Calculations on the initial uptake of bis(cyclopentadienyl)dimethylhafnium after the inhibitor aniline (100 Pa; a layer with a one-molecule gap in each cell wherever it stays) on clean W(110) surface versus an a-SiO$_2$ surface with 4.1 OH groups per nm² (precursor at 10 Pa) with transition-state theory on optB88-vdW//r2SCAN+rVV10 (no better than guessing on published processes) (remark: r2SCAN+rVV10 missed its lab check on sticking probabilities; first steps on ideal surfaces, not a film's selectivity; one patch of a glass that a learned potential made; the limits are for a further step that takes 1 s or no time; the slab has a lower form; this approach missed its lab check on selectivity; uptake on W(110) is rough) yield a lower bound on log10 of the ratio of uptake rates, W(110) to SiO$_2$, at 150 °C of -10.3, a lower bound on log10 of the ratio of uptake rates, W(110) to SiO$_2$, at 250 °C of -12.2, a lower bound on log10 of the ratio of uptake rates, W(110) to SiO$_2$, at 350 °C of -13.5, an upper end of the range of log10(rate on W(110) / rate on SiO$_2$) for uptake at 150 °C of 0.0, an upper end of the range of log10(rate on W(110) / rate on SiO$_2$) for uptake at 250 °C of -0.1 and an upper end of the range of log10(rate on W(110) / rate on SiO$_2$) for uptake at 350 °C of -0.6.